Simulation summary

ωB97X-D3(BJ) predicts that gaseous Ti(OtBu)4⁺ (doublet, cation of: tetrakis(tert-butoxo)titanium) has a shortest distance from the central titanium atom to a ligand oxygen atom of 1.738 Å, a longest Ti(center)–O(ligand) distance of 2.045 Å, a narrowest O–Ti–O angle of 106 deg and a maximum O-Ti-O angle of 113 deg.